Crystal	Symmetry	Case	Theory	E_f [eV atom⁻¹]
Br8GaIn2Pa	P2/m	-	r²SCAN+rVV10	-1.07
ZnSnSb0.75As1.25	I-42d	random alloy	r²SCAN+rVV10	-0.17
Ni3Si0.75Sn0.25	Pm-3m	random alloy	DFT (r2SCAN)	-0.34
Bi2Se	P-3m1	-	r²SCAN+rVV10	-0.24